First-principles data

zinc monoxide in P63/mmc, No. 194 by r²SCAN -> elastic shear modulus 46 GPa, E-modulus 129 GPa; vs lab value: ZnO (P63mc): Young's modulus 123 GPa (298 K, isotropic average from single-crystal elastic constants); ZnO (zincite, P63mc): shear modulus 46.3 GPa (298 K, isotropic average, constant electric field)
hafnium zirconium tungsten nitride (Hf2ZrWN6) in Pmm2, No. 25 by r²SCAN -> elastic shear modulus 121 GPa, E-modulus 317 GPa
manganese hafnium nitride (MnHfN2) in I41/amd, No. 141 by r²SCAN -> elastic shear modulus 132 GPa, E-modulus 324 GPa
CuNi2O4 in C2/c by r²SCAN+U -> elastic shear modulus 68 GPa, E-modulus 177 GPa